formula & symmetry & theory & result \\
\hline
Al1 Ga2 Hf1 & I4/mmm & PBEsol & density of states within about 0.2 eV of the Fermi energy 0.288 states/eV per atom; average Fermi velocity 7.079 10⁵ m/s; VRH shear modulus G 81.96 GPa; Young's modulus (Voigt–Reuss–Hill average) 197.3 GPa; c$_{11}$ 195.0 GPa; c$_{12}$ 83.62 GPa \\
blue gold (AuIn$_2$) & - & PBEsol & density of states within about 0.2 eV of the Fermi energy 0.343 states/eV per atom; average Fermi velocity 11.62 10⁵ m/s \\